First-principles data

Formula, Functional, Volume change on adding the dopant [Å^3], Remaining energy difference once the dopant is removed [eV], Absolute residual volume change after dopant removal [Å^3]
"Se replacing Si in atomic layer 1 of the interface between amorphous Ti0.50(Si,Ge)0.50 and Si0.5Ge0.5 (site 1, coordinated to 1 Ge and 3 Si, wide sample 6)", r2SCAN meta-GGA, 5.44, 0.00085, 0.0096
P_Si defect coordinated to 2 Ti and 2 Si at site 2 in plane 1 of Si/a-Ti0.50Si0.50 junction sample 10, r2SCAN meta-GGA, -5.20, 0.0010, 0.045
"substitutional P on Si site 1 (1 Ge and 3 Si neighbors) in layer 3 of the a-Ti0.62(Si,Ge)0.38/Si0.5Ge0.5 interface (sample 2)", r2SCAN meta-GGA, -2.78, 0.0013, 0.32
"Al-for-Si substitution at plane 3, site 1 (4-fold coordinated by Si) in a-Ti0.50Si0.50-on-Si contact sample 2", r2SCAN meta-GGA, 0.0293, 0.00039, 0.11